Simulation summary

Task: estimate the r2SCAN+rVV10 result for Fe2Ge [Pbcm].
Answer: average volume per atom 13 A^3/atom